| Crystal | Space group | System | Theory | Remark | Result |
|---|---|---|---|---|---|
| LaPd$_3$S$_4$ | No. 223 | neutral interstitial boron, 32-atom cell | PBEsol | - | computed gap between filled and empty levels 0.000 eV |
| W$_3$MoS$_6$Te$_2$ | No. 187 | neutral antisite molybdenum on the tungsten sublattice (next to 6 Te), 36-atom cell | r2SCANh | - | computed gap between filled and empty levels 0.188 eV |
| CuGe2As3 | Cc | Si substituting for Ge (site 1 of 2), 1 in 12 | vdW-DF-cx | - | computed gap between filled and empty levels 0.000 eV |
| Ga$_4$BNP$_4$ | No. 160 | - | PBEsol | - | computed gap between filled and empty levels 0.000 eV |
| RhFeNi$_2$O$_6$ | No. 146 | neutral antisite iron on the rhodium sublattice, 40-atom cell | AK13 | - | computed gap between filled and empty levels 0.000 eV |
| Rb$_3$SbF$_6$ | No. 146 | tin replacing antimony, 1 in 4 | HSE06 | - | computed gap between filled and empty levels 1.522 eV; net spin moment of the cell 1 μB; largest spin moment on one atom 0.445 μB |
| Sb4Te3 | R-3m | - | HSE06 | - | computed gap between filled and empty levels 0.090 eV |
| LiBaBi | P4/nmm | neutral Li vacancy, 24-atom cell | PBEsol | - | computed gap between filled and empty levels 0.000 eV |
| Mg3Cd5Se8 | Pm | As substituting for Se (site 6 of 6), 1 in 16 | B1WC | - | computed gap between filled and empty levels 1.074 eV; net spin moment of the cell 1 μB; largest spin moment on one atom 0.288 μB |
| Ag$_3$PSe$_4$ | No. 218 | neutral missing phosphorus atom, 32-atom cell | DD-r2SCANH | doubtful: the moment doesn't fit the electron count, so bands are partly filled on this k-mesh | computed gap between filled and empty levels 0.000 eV; net spin moment of the cell 3.5 μB; largest spin moment on one atom 0.414 μB |
| Al$_3$NP$_2$ | No. 186 | neutral missing aluminum atom (next to 4 P), 48-atom cell | r²SCAN | - | computed gap between filled and empty levels 0.000 eV |
| CuIn3P2Te2 | P-4m2 | Ge substituting for P, 1 in 8 | optB88-vdW | - | computed gap between filled and empty levels 0.000 eV |
| wolframite-type scandium tantalate | No. 13 | molybdenum replacing tantalum, 1 in 4 | DD-RSH-CAM | - | computed gap between filled and empty levels 3.320 eV; net spin moment of the cell 1 μB; largest spin moment on one atom 0.614 μB |
| chalcopyrite cadmium germanium arsenide | - | iridium replacing germanium, 1 in 8 | LDA | - | computed gap between filled and empty levels 0.000 eV |
| CsCr5Se8 | C2/m | neutral Cr vacancy (site 3 of 3), 28-atom cell | optPBE-vdW | - | computed gap between filled and empty levels 0.000 eV |
| Y2OS2 | P21/c | As substituting for S (5-fold site), 1 in 16 | DD-RSH-CAM | - | computed gap between filled and empty levels 1.943 eV; net spin moment of the cell 1 μB; largest spin moment on one atom 0.327 μB |
| Ga$_4$Al$_4$PAs$_7$ | No. 146 | tin replacing aluminum (site 2 of 2), 1 in 8 | LDA | - | computed gap between filled and empty levels 0.000 eV |
| Ba$_4$Au$_2$AsP | No. 10 | neutral missing arsenic atom, 32-atom cell | AM05 | - | computed gap between filled and empty levels 0.000 eV |
| Ge$_8$S$_3$Te$_5$ | No. 8 | neutral antisite sulfur on the germanium sublattice (site 3 of 5), 32-atom cell | r²SCAN | - | computed gap between filled and empty levels 0.136 eV |
| Hg2ZnSe3 | P3m1 | neutral Se vacancy (next to 3 Hg and 1 Zn), 24-atom cell | AM05 | - | computed gap between filled and empty levels 0.103 eV |
| galena (lead sulfide) | No. 225 | germanium replacing sulfur, 1 in 16 | LDA | - | computed gap between filled and empty levels 0.000 eV |
| ε-gallium selenide | - | iridium replacing gallium (site 1 of 2), 1 in 16 | HSE06 | - | computed gap between filled and empty levels 0.000 eV |
| In$_4$Ga$_2$Te$_3$Se$_3$ | No. 156 | bismuth replacing tellurium (site 3 of 3), 1 in 9 | r2SCAN+rVV10+SOC | - | computed gap between filled and empty levels 0.000 eV |
| AgCuGa2Se2Te2 | C2 | - | WC | - | computed gap between filled and empty levels 0.123 eV |
| KFeTi2O6 | C2/c | F substituting for O (site 3 of 3), 1 in 24 | HISS | not the ground state | computed gap between filled and empty levels 2.346 eV; net spin moment of the cell 19 μB; largest spin moment on one atom 4.030 μB |
| ordered K₀.₅Na₀.₅CdSb | No. 164 | - | SCAN+rVV10 | - | computed gap between filled and empty levels 0.000 eV |
| rock-salt tin selenide | - | lead replacing tin, 1 in 16 | PBEsol | - | computed gap between filled and empty levels 0.000 eV |
| Pt2CuS4 | P2/m | - | PBEsol | - | computed gap between filled and empty levels 0.127 eV |
| Ge$_7$Si$_7$C$_2$ | No. 8 | neutral native silicon interstitial, 32-atom cell | HSE06 | - | computed gap between filled and empty levels 0.075 eV |
| ScMoO4F | C2/m | neutral F interstitial, 28-atom cell | PBEsol | doubtful | computed gap between filled and empty levels 0.210 eV |
| In5AsSb4 | Cm | neutral Sb vacancy (site 1 of 4), 30-atom cell | r2SCAN+rVV10 | - | computed gap between filled and empty levels 0.000 eV |
| In4Ga3Sb7 | R3 | S substituting for Sb (site 2 of 3), 1 in 14 | BEEF-vdW | - | computed gap between filled and empty levels 0.000 eV |